Calculated properties

At the HSE06 level, trigonal lead cadmium tin sulfide PbCdSnS3 (P3m1) (+1.5% biaxial strain in the (0001) plane, other dimensions held) shows a theoretical band gap of 1.0 eV. According to GFN1-xTB (tight binding), Nb11Os (Immm) has a lowest ω_opt(Γ) (< 0 if imaginary) of 76.73 1/cm. At the PBEsol level, trigonal cesium sodium tungsten chloride CsNaWCl6 (P312) (remark: without LO-TO splitting) shows a highest Γ-point phonon frequency of 342 1/cm. At the r2SCAN level, orthorhombic calcium cadmium zinc selenide CaCdZn2Se4 (Pmm2) shows a formation enthalpy of -1.1 eV per atom. At the PET-OMat-S (machine-learned potential) level, trigonal zirconium vanadium molybdenum nitride Zr2VMo3N6 (P312) (remark: without LO-TO splitting) shows a highest Γ-point phonon frequency of 650 1/cm. According to r²SCAN+SOC, tetragonal Ca-Zr-Ir compound CaZrIr2 (P4/mmm) (-3% biaxial strain in the (001) plane) has an atomic volume of 18 Å^3/atom. At the r2SCAN level, In2GaAs3 (P3m1) (on the lattice of In2GaP3) shows a theoretical band gap of 0.5 eV. According to r²SCAN+SOC, hexagonal lanthanum copper silver germanide La2CuAgGe2 (P-6m2) has a D(E) averaged from about 0.2 eV below to about 0.2 eV above EF of 0.256 states/eV per atom.